With DFT-r2SCAN, we obtain for Mn2CoPd in P4/mmm a minimum manganese–cobalt bond distance d_min of 2.51 Å and a minimum manganese–palladium bond distance d_min of 2.68 Å.
With DFT-r2SCAN, we obtain for TiTaAl2 in P4/mmm a minimum Al–Al interatomic distance of 2.82 Å and a minimum titanium–tantalum bond distance d_min of 2.82 Å.